Simulation summary

Compound	System	Theory	Ti–O separation for the bond created by the reaction [Å]	Bond order (Mayer) of the Ti–O bond formed on going from reactants to products
transition state of the gas-phase ligand exchange Ir(acac)(CO)2 + TiCl4 → IrCl(CO)2 + Ti(acac)Cl3	singlet path, step 1 of 2; acac: acetylacetonate	ωB97X-D3(BJ)	2.01	0.43